Calculated properties

r2SCAN predicts that V_O near the HfO2/Ge(001) interface (1.2 Å into the amorphous HfO2 from interface 1, the upper (001) face of Ge against HfO2, at a site bonded to 1 Ge + 1 Hf) (remark: one site in one model; one charge is only metastable; not converged with the cell's size; the same calculation in HSE06 missed its lab check) has a transition level above valence band of Ge (+1/0) of -0.19 eV.